Crystal & Space group & Functional & ΔHf [eV/atom] & lab value \\
\hline
CsCl-type cesium iodide & - & rev-vdW-DF2 & -1.6 & formation enthalpy -337 kJ/mol, or -1.75 eV/atom (298 K) \\
Na2ZnSn2S6 & Fdd2 & r2SCAN, corrected for spin-orbit coupling & -0.9 & - \\